Calculated properties

GaN(0001), with three F for every four top Ga atoms, after adsorbing 3.8 HF per nm², 1.05 nm² cell by r²SCAN+rVV10 (remark: a rebuilt layer, which a real surface needn't reach; the polar slab has an unscreened field) => shift of the vacuum level from the unmodified surface, relative to the potential deep in the slab -0.76 eV
clean anatase TiO2(101), C atom (in C8H24N4Ta; bonded to 3 H and N; C-N 1.45 Å; one of 2 alike) of the adsorbed product of the step Ta(NMe2)5 → Ta(NMe2)4* + NMe2*, surface coverage 0.86 nm⁻² by PBEsol ΔSCF on r²SCAN+rVV10 geometries (remark: its lab check passed, but had no case like this; the product may have lower forms) => BE(C 1s) relative to E_vac of the surface prior to adsorption (single-line experimental calibration) 291.47 eV
amorphous gallium zinc oxide with an atomic Ga:Zn ratio of 1:5, H atom (of a hydroxyl; nearest O at 0.971 and 2.17 Å; its O has Ga at 1.87 Å (which has 4 O), Zn at 2.16 Å (5 O)) at interstitial H (charge -1; as a hydroxyl; nearest metals Ga at 2.3 Å, Zn at 2.6 Å, Zn at 2.7 Å, Ga at 2.7 Å and Ga at 3.4 Å) by HSE06 on r²SCAN geometries (remark: such values missed their lab check, which had only other elements; a learned potential made the glass; metals trap two of the electrons, and in HSE06 such forms are almost never as stable as charge +1) => ²H quadrupole coupling C_Q (eQV_zz/h) 0.284 MHz, quadrupolar asymmetry 0.05
Si-H bond oxidation by CH3CO3H with HF in aqueous solution, SiH2(GeH3)-H cluster model of SiGe, 3 extra explicit water molecules, etchant 1 M with components pre-complexed, non-lowest alternative, concerted one-step oxidation by r²SCAN-D4/SMD//B3LYP-D4 (remark: this method missed its lab check) => free energy of activation ΔG_act (25 °C, max. rise from reactants or any prior minimum) 80.5 kJ mol⁻¹
rutile SnO2 [P42/mnm], N on O's site next to interstitial H, charge 0, Cs symmetry by r2SCAN => length of the defect's H-N bond 1.024 Å, H···A distance (A = nearest acceptor faced by the defect H, here O) 2.146 Å, net μ_spin 0 μB
clean (111) surface of iridium, C atom (bonded to 2 C and Co, and to Ir of the surface) of intact adsorbed dicobalt hexacarbonyl tert-butylacetylene, surface coverage 0.63 nm⁻² by r²SCAN on r²SCAN+rVV10 geometries (remark: partly dissociated, with a bond stretched by over 18%; at best metastable, as a reacted form is lower) => Bader charge on C in the ground state -0.22 e, final-state partial charge on C from Bader analysis, including the charge of the core hole -0.98 e, Bader electrons gained by the adsorbate upon core-hole creation (overestimates the charge transfer) 1.05
polar orthorhombic (Pca21) HfO2 with Ce on 12.5% of the cation sites, (001) film at +2% biaxial strain, one quasi-random Hf28Ce4O64 cell, uniform polarization reversal with oxygen crossing the cation planes, through Pbcm by r²SCAN+rVV10 => transition-state volume per cation 33.88 Å3, theoretical band gap Eg (at the transition state) 1.9 eV
α-cristobalite SiO2(101) with a single-silanol density of 4.9 nm⁻², reaction Mg-O-H* + ZrCl4 → Mg-O-ZrCl3* + HCl (next cycle's ligand exchange; following O-H* + MgCp2 → O-Mg(C5H5)* + CpH and then O-Mg(C5H5)* + H2O → O-Mg(OH)* + CpH; the grafted Mg is bonded to two O and one OH of the surface), slab area 1.63 nm² per cell by HSE06-D3(BJ)//r²SCAN+rVV10 (remark: not checked against measurements; the reference surface relaxed to a lower form; the starting fragment isn't quite the equation's; the surface rearranged as it relaxed) => reaction energy after byproduct desorption, relative to the separated reactants -0.39 eV
the reaction SiH2Cl2* → SiH2Cl* + Cl* on Si-terminated Mo3Si(110) precovered with 3.7 PF3 per nm², 1.35 nm² cell by harmonic transition-state theory on rev-vdW-DF2 (remark: this method missed its lab check on clean surfaces' barriers; the layer rearranges into a higher form than its reference, and a lower one may exist; an adsorbed state may be short-lived) => log10(kf/s⁻¹) at 200 °C 8.8, log10(kf/s⁻¹) at 300 °C 9.6, log10(kf/s⁻¹) at 400 °C 10.1
amorphous In-Ga oxide (In:Ga = 1:2), In atom (bonded to 6 O at 2.05 to 2.26 Å), defect-free, quenched sample 3 by r²SCAN with semicore states (remark: such values missed their lab check, which had only other elements; a learned potential made the glass) => C_Q(¹¹⁵In) -204 MHz
gaseous HfCl2(NH2)2, name: diamidodichlorohafnium by G0W0@ωB97X-D3(BJ)//ωB97X-D3(BJ) (remark: not checked against measurements) => ionization energy of occupied level 1, counted from the highest, degenerate levels grouped 10.1 eV, ionization energy of occupied level 2, counted from the highest, degenerate levels grouped 10.5 eV, ionization energy of occupied level 3, counted from the highest, degenerate levels grouped 11.6 eV, ionization energy of occupied level 4, counted from the highest, degenerate levels grouped 11.9 eV, ionization energy of occupied level 5, counted from the highest, degenerate levels grouped 12.1 eV, ionization energy of occupied level 6, counted from the highest, degenerate levels grouped 12.6 eV
cell of 16 CaO formula units in the NaCl structure with 2 Mg substituting for Ca, one special quasirandom structure, stress-free by PBEsol (remark: not checked against measurements) => energy relative to 0.875 rock-salt CaO + 0.125 rock-salt MgO 75.4 meV per formula unit
[Pb(C4H5O6)(H2O)4]⁺ in aqueous solution, roughly square pyramidal, singlet, ligand bound by 1 carboxyl O, protonated at alcohol O ×2 and carboxyl O; ligand, in any protonation state: L-tartrate by B3LYP-D4/C-PCM with no outer waters => O–H bond length for the most positively charged H 0.981 Å, zero-point energy (ZPE) 526.4 kJ mol⁻¹, coordination number of the Pb center 5
amorphous mixed oxide of indium, gallium and zinc in the atomic proportions 3:1:1, O atom (bonded to 2 In and 1 Zn; 2.40 Å from the defect) at an O vacancy holding one H (charge -1; as H on metal; the missing O was bonded to 2 In and 2 Zn; nearest metals Zn at 1.7 Å, In at 1.9 Å, Zn at 2.2 Å, In at 2.4 Å and Zn at 3.3 Å) by LAK on r²SCAN geometries (remark: such values missed their lab check; a learned potential made the glass; it may ionize in a larger cell; metals trap two of the electrons, and in HSE06 such forms are almost never as stable as charge +1) => ¹⁷O NMR quadrupolar coupling parameter C_Q 4.82 MHz
bare (001) surface of C54-TiSi2, surface Ti atom (bonded to H and 8 Si, and to Si of the adsorbate; 0.1 Å below the adsorbate-free surface's top heavy atom) beside intact adsorbed SiH2(NHtBu)2, surface coverage 0.64 nm⁻² by r²SCAN ΔSCF on r²SCAN+rVV10 geometries (remark: its lab check passed, but had no case like this; the thin slab distorts; the surface is metastable, as it has a lower form; at best metastable, as a reacted form is lower) => ΔEB(Ti 2p3/2) relative to the substrate line 0.41 eV, initial-state contribution to the substrate-referenced titanium 2p3/2 binding-energy shift 0.69 eV, relaxation contribution to the Ti 2p3/2 chemical shift with respect to the substrate peak -0.28 eV
bixbyite In2O3 [Ia-3], pair made of a molybdenum-on-indium substitution and the fluorine interstitial, charge 0, spin 1, on the In site with 6 O at a mean 2.19 Å, about C1 symmetry, nucleus: In with 6 O at 2.17 to 2.22 Å, 3.39 Å from the atom with the most spin by DD-PBE0 on HSE06 geometries (remark: the isotropic part lacks core polarization) => indium-115 isotropic HFC constant 109 MHz, axial hyperfine parameter b for indium-115 (with A∥ = a + 2b) 1.55 MHz
amorphous indium zinc oxide with an atomic In:Zn ratio of 2:1, O atom (bonded to 3 In and 1 Zn; 3.11 Å from the defect) at interstitial H (charge -1; as H on metal; nearest metals Zn at 1.6 Å, Zn at 2.4 Å, In at 2.7 Å, In at 3.3 Å and In at 3.4 Å) by LAK on r²SCAN geometries (remark: such values missed their lab check; a learned potential made the glass; usually not the lowest form at this charge) => ¹⁷O NMR quadrupolar coupling parameter C_Q 2.61 MHz
zincblende InP [F-43m], hydrogen interstitial, charge 0, spin 1/2, about C3v symmetry, nucleus: P with 4 In at 2.55 to 2.58 Å, 2.58 Å from the atom with the most spin, mean of 3 alike by HSE06 (remark: this charge is never the stable one; the isotropic part lacks core polarization) => isotropic component of the phosphorus-31 hyperfine tensor 166 MHz, dipolar ³¹P hyperfine coupling T (A∥ = A_iso + 2T) 18.6 MHz
elementary step Al(CH3)I2* → AlI2* + CH3* over Al/Cu-terminated η2-CuAl(001) with lattice axes ordered b < c < a by optB88-vdW//rev-vdW-DF2 (remark: the same calculation in rev-vdW-DF2 missed its lab check) => forward barrier Ea,fwd, referenced to the adsorbed reactant 0.61 eV, ETS relative to the gas-phase reactant -1.76 eV
an N vacancy with added S near the interface of SiO2 on Si3N4, 1.1 Å into the amorphous SiO2 from interface 1 by TASK (remark: one site in one model; the same calculation in HSE06 missed its lab check) => (+1/-1) charge transition level above the a-Si3N4 VBM 2.37 eV
CH3N(CH)CH3(ads) → N(CH3)2(ads) + CH(ads) on Al-terminated ZrAl3-type ZrAl3(110) by optB88-vdW//rev-vdW-DF2 (remark: not checked against measurements) => ΔEr (each adsorbed species calculated separately) -1.43 eV
ordered Hf0.5Zr0.5O2 [Pc], pair made of a titanium-on-hafnium substitution and the hydrogen interstitial, polar orthorhombic phase, Hf and Zr in alternate (001) planes, charge -2, spin 1/2, about C1 symmetry, nucleus: Zr with 7 O at 2.05 to 2.25 Å, 3.42 Å from the atom with the most spin by r²SCAN on HSE06 geometries => net spin within the atom's Voronoi cell 0.004 electrons
interstitially incorporated Ni in amorphous Zn2SiO4, total cell charge +1, mean over cells of the lowest-energy site by r2SCAN (remark: this method missed its lab check; a learned potential made the glass) => dNN of Ni 1.92 Å
amorphous indium zinc oxide with an atomic In:Zn ratio of 1:1, O atom (bonded to 4 In; 3.30 Å from the defect) at an O vacancy (charge 0; the missing O was bonded to 3 In and 1 Zn; nearest metals Zn at 1.6 Å, In at 2.0 Å, In at 2.0 Å, In at 2.9 Å and In at 3.1 Å) by LAK on r²SCAN geometries (remark: such values missed their lab check; a learned potential made the glass) => ¹⁷O NMR quadrupolar coupling parameter C_Q -3.07 MHz
diamond cubic Si, pair made of zinc on a lattice site and the hydrogen interstitial, ground-state configuration in each charge state by r2SCAN => charge-state -1 relaxation volume, Fermi level pinned to the valence band edge 9.1 Å3, charge-state -1 relaxation volume, Fermi level pinned to the conduction band edge 11.9 Å3, minimum dE_f/dε over defect orientations for biaxial tensile strain in the (001) plane, q = -1, EF at the VBM -75 meV/%, upper bound over defect orientations of the formation energy change per unit tensile biaxial strain in the (001) plane, charge -1, Fermi level at VBM -59 meV/%, strain sensitivity of the defect formation energy under [110] uniaxial tensile stress, signed minimum over orientations (q = -1, Fermi level at VBM) -42 meV/%, strain coefficient of the formation energy (tension positive) for uniaxial loading along [110] with free lateral relaxation, most positive over orientations, charge -1, Fermi level at EV -24 meV/%
Ge–Si bond cleavage in GeH2F-SiH3 (a cluster model of SiGe) by F⁻ in aqueous solution, 3 extra explicit H2O, [etchant] = 1 M, direct route, no adduct by r²SCAN-D4/SMD//B3LYP-D4 (remark: this method missed its lab check; ωB97M-V's barriers for Ge and SiGe are far above those from measured etch rates) => free energy of activation ΔG_act (25 °C, max. rise from reactants or any prior minimum) 143.6 kJ mol⁻¹, log10 of the Eyring rate constant per bond (s⁻¹) at 25 °C and 1 M etchant -12.4
TiZrPb2O6 [R3m], rhodium-on-lead substitution, 3a site, 9-fold coordinated by O, average neighbour distance 2.77 Å, at the chemical potentials giving the lowest formation energy, μ_Rh = 0 eV and μ_Pb = -0.93 eV referenced to the elements by r²SCAN with HSE06 band edges (remark: not checked against measurements) => formation energy for EF in the middle of the band gap 1.59 eV
transition state in the aqueous cleavage of the Mo-N bond of MoO2(OH)-NHMoO2OH (a cluster model of the oxidised surface of a nitride of Mo) by water, 3 further explicit waters, in pure water, hydrolysis; at this point: Mo-N breaks by B3LYP-D4/C-PCM => d(Mo–N) for the bond to the leaving group 3.145 Å, magnitude of the imaginary wavenumber 64 cm^-1
amorphous mixed oxide of indium, gallium and zinc in the atomic proportions 2:3:1, O atom (bonded to 2 In and 2 Ga; 3.58 Å from the defect) at an O vacancy (charge +2; the missing O was bonded to 2 In and 2 Ga; nearest metals Ga at 2.1 Å, In at 2.3 Å, Ga at 2.4 Å, In at 2.7 Å and Ga at 3.3 Å) by r2SCAN (remark: not checked against measurements; a learned potential made the glass; without the cell's charged background, about 0.2 eV higher per unit of positive charge; with the core hole its sign may differ) => initial-state oxygen 1s core-electron binding energy minus its mean value in the film without defects 0.70 eV, initial-state O 1s core-level binding energy shift relative to the same atom in the defect-free structure 0.24 eV
amorphous indium zinc oxide with an atomic In:Zn ratio of 5:1, nearest metal to an H on metal at an O vacancy holding two H (charge 0) by HSE06 on r²SCAN geometries (remark: such values missed their lab check, which had only other elements; a learned potential made the glass; some sites aren't minima in HSE06; some sites include a lasting rearrangement of the glass) => average absolute ¹¹⁵In quadrupole coupling constant C_Q over 12 sites occupied by In 271 MHz, min. absolute ¹¹⁵In QCC (C_Q, 12 In sites) 146 MHz, magnitude of the ¹¹⁵In NQCC C_Q, highest of 12 In-occupied sites 421 MHz, site-to-site variation in the absolute ¹¹⁵In quadrupole coupling constant C_Q (1σ, 12 indium sites) 86 MHz, mean magnitude of the nuclear quadrupole coupling constant C_Q of ¹¹⁵In over the 6 sites bonded to 4 O and 1 H 280 MHz, mean magnitude of the nuclear quadrupole coupling constant C_Q of ¹¹⁵In over the 3 sites bonded to 5 O and 1 H 318 MHz
the reaction CH2OH* → HCHO* + H* on Al/Cu-terminated θ-CuAl2(101) by r²SCAN+rVV10//rev-vdW-DF2 (remark: not checked against measurements) => ΔEr (each adsorbed species calculated separately) -0.61 eV
perovskite SrZrO3 with 2 Hf for Zr in 8 formula units, one quasi-random cell, stress-free, space group P21/m by r²SCAN+rVV10 (remark: not checked against measurements) => avg. bond distance for Sr 2.675 Å, shortest nearest-neighbour bond length at Sr sites 2.503 Å, effective coordination number (ECoN) of Sr 7.9, maximum Sr displacement from the ideal position 0.18 Å, avg. bond distance for Hf 2.082 Å, shortest nearest-neighbour bond length at Hf sites 2.080 Å